Calculated properties

| formula | space group | functional | result |
|---|---|---|---|
| CsAl2S3Br | C2 | r2SCAN+rVV10 | ρ_calc 2.75 g cm⁻³; energy relative to the most stable decomposition products 84 meV per atom; cohesive energy (E_coh) 4.12 eV/atom |
| defect chalcopyrite cadmium aluminum selenide | I-4 | r²SCAN | ΔH_f -1.0 eV/atom |
| KInSnTe4 | I222 | r2SCAN+rVV10 | ρ_calc 4.85 g cm⁻³; energy relative to the most stable decomposition products 22 meV per atom; cohesive energy (E_coh) 3.00 eV/atom |
| Ca2Tl2N | P-3m1 | r2SCAN+rVV10 | volume 23 A^3/atom |